Task: estimate the RPA, on RPBE's structures result for the (11-20) surface plane of ZrBeSi (space group P63/mmc, hexagonal).
Answer: CO adsorption energy E_ads calculated within the random-phase approximation (RPA) -1.08 eV

Task: estimate the RPA, on RPBE's structures result for the (0 0 1) surface plane of HfTaN (space group P4/nmm, tetragonal) (sites: 2).
Answer: CO adsorption energy E_ads calculated within the random-phase approximation (RPA) -0.57 eV

Q: What does RPA, on RPBE's structures give for the (0 0 1) surface plane of TbRh2Ge2 (space group I4/mmm, tetragonal)?
A: The CO adsorption energy E_ads calculated within the random-phase approximation (RPA) is -0.72 eV.

Q: What does RPA, on RPBE's structures give for the (1 1 1) surface plane of β-MoB (space group Cmcm, orthorhombic) (sites: 2)?
A: The CO adsorption energy E_ads calculated within the random-phase approximation (RPA) is -1.08 eV.

Q: What does RPA, on RPBE's structures give for the (1 1 -1) surface plane of TiNb2C2 (space group C2/c, monoclinic)?
A: The CO adsorption energy E_ads calculated within the random-phase approximation (RPA) is -1.72 eV.

Task: estimate the RPA, on RPBE's structures result for the (11-2) surface of Zr2NiGa3 (space group Cm) (sites: 2).
Answer: CO adsorption energy E_ads calculated within the random-phase approximation (RPA) -1.84 eV

Q: What does RPA, on RPBE's structures give for the (0 1 0) surface plane of BaAgPb4 (space group Cmcm, orthorhombic) (remark: relaxed again to a volume 10% larger than its try's)?
A: The CO adsorption energy E_ads calculated within the random-phase approximation (RPA) is -0.21 eV.

Task: estimate the RPA, on RPBE's structures result for the (1 0 1) surface plane of Zr2N (space group P42/mnm, tetragonal).
Answer: CO adsorption energy E_ads calculated within the random-phase approximation (RPA) -2.10 eV

Task: estimate the RPA, on RPBE's structures result for the (010) surface of La2Pt4Al3 (space group Cmce).
Answer: CO adsorption energy E_ads calculated within the random-phase approximation (RPA) -1.32 eV

Q: What does RPA, on RPBE's structures give for the (1 1 1) surface plane of TaRu3 (space group Pm-3m, cubic)?
A: The CO adsorption energy E_ads calculated within the random-phase approximation (RPA) is -1.60 eV.

Q: What does the study of adsorption in the RPA (on RPBE's orbitals and r2SCAN's structures) give for the (010) surface of Ag2HgGeS4 (space group Pc) (sites: 1)?
A: The CO adsorption energy E_ads calculated within the random-phase approximation (RPA) is -0.03 eV.

Task: estimate the RPA, on RPBE's structures result for the (1 1 1) surface plane of LuCoC2 (space group Amm2, orthorhombic).
Answer: CO adsorption energy E_ads calculated within the random-phase approximation (RPA) -1.96 eV

Q: What does RPA, on RPBE's structures give for the (0 1 0) surface plane of NbMoB (space group Cmcm, orthorhombic)?
A: The CO adsorption energy E_ads calculated within the random-phase approximation (RPA) is -2.95 eV.

Q: What does RPA, on RPBE's structures give for the (1 1 1) surface plane of Zr2AlGe (space group Amm2, orthorhombic) (sites: 2)?
A: The CO adsorption energy E_ads calculated within the random-phase approximation (RPA) is -1.49 eV.

Q: What does RPA, on RPBE's structures give for the (1 1 0) surface plane of Ca4Rh7Sb6 (space group Im-3m, cubic)?
A: The CO adsorption energy E_ads calculated within the random-phase approximation (RPA) is -2.05 eV.

Task: estimate the RPA, on RPBE's structures result for the (1 0 0) surface plane of PdSe (space group P42/m, tetragonal) (sites: 1).
Answer: CO adsorption energy E_ads calculated within the random-phase approximation (RPA) -0.91 eV